DFT (PBEsol) predicts that the isolated Rh adatom on Ir(111) at an A step (square microfacet) (remark: the same calculation in r2SCAN+rVV10 missed its lab check on barriers) has a migration barrier on the upper terrace, by hopping of 0.237 eV, a hop barrier for an adatom attached at the step's foot, moving along the step of 1.021 eV, an activation energy for hopping down over the step edge, starting at the upper edge of 0.617 eV, an E$_{ES}$ (hopping), descent saddle relative to terrace saddle of 0.076 eV, an energy barrier for an adatom at the upper step edge to descend by exchange with a step-edge atom of 0.854 eV and an Ehrlich-Schwoebel (ES) barrier, exchange mechanism, as descent saddle minus terrace saddle of 0.313 eV.